{"compound": "Cs2TlH3F6", "space_group": "C2/m, #12", "method": "DFT-PBEsol", "mean distance from Cs to its 6 nearest neighbours [Å]": 2.976, "mean distance from Tl to its 6 nearest neighbours [Å]": 2.781}
{"compound": "CsRbIn2Br4", "space_group": "C2", "method": "DFT-r2SCAN", "mean distance from Cs to its 6 nearest neighbours [Å]": 3.557, "mean distance from Rb to its 6 nearest neighbours [Å]": 3.519}